{"formula": "low-density amorphous structure of InGaZnO4 at 4.75 grams per cubic centimetre", "case": "O atom (bonded to 1 In and 2 Ga at 1.83 to 2.19 Å), defect-free, quenched sample 8", "xc": "r²SCAN with semicore states", "remark": "such values missed their lab check; a learned potential made the glass", "¹⁷O C_Q [MHz]": 5.31}